hydroxylated monoclinic HfO2(-111) slab carrying 2.3 terminal OH groups, 2.3 bridging OH groups and 2.3 H2O molecules per square nanometer of surface, surface Hf atom (bonded to 6 O, and to O of the adsorbate; 2.0 Å below the adsorbate-free surface's top heavy atom) beside intact adsorbed acetylacetone (enol), 0.76 nm⁻² coverage by r2SCAN ΔSCF on r2SCAN+rVV10 geometries (remark: its lab check passed, but had no case like this; its calibration, in a metal, may not carry over; at best metastable, as a reacted form is lower; less sure for a transition metal in a compound) → core-level Hf 4f7/2 binding energy (from the vacuum level of the adsorbate-free surface, calibrated to one measured line) 21.13 eV